Simulation summary

Cd6ZnSeTe6 (Cm, monoclinic) | Stillinger-Weber (force field) (remark: without LO-TO splitting) | top zone-centre optical mode 257 cm⁻¹
MgZn2O3 (Imm2) | GGA-PBE (remark: without LO-TO splitting) | top zone-centre optical mode 520 cm⁻¹
Sc2SeTe2 (R3m) | DFT-LDA (remark: without LO-TO splitting) | top zone-centre optical mode 267 cm⁻¹
Cu2GaAlO4 (P-3m1) | SevenNet-l3i5+D3(BJ) (machine-learned potential) (remark: without LO-TO splitting) | top zone-centre optical mode 783 cm⁻¹
Pd2AuAg (C2/m, monoclinic) | GGA-PBE (remark: without LO-TO splitting) | top zone-centre optical mode 188 cm⁻¹
Ba2NbTiO6 (P4/mmm), +2.25% shear strain between [100] and [001] | PET-OMat-S (machine-learned potential) (remark: without LO-TO splitting) | top zone-centre optical mode 611 cm⁻¹
MgPbSn (Fmmm, orthorhombic) | DFT-LDA (remark: without LO-TO splitting) | top zone-centre optical mode 302 cm⁻¹
Hf2TiWN4 (P2/m) | MACE-MPA-0 (machine-learned potential) (remark: without LO-TO splitting) | top zone-centre optical mode 530 cm⁻¹